Q: What does HSE06@PBE give for a neutral O interstitial defect (O_i) in tetragonal NaZnAs [P4/nmm] (24 atoms per supercell)?
A: The calculated largest Eg near the Fermi energy is 1.211 eV and the calculated gap between the highest occupied and lowest unoccupied levels is 1.211 eV.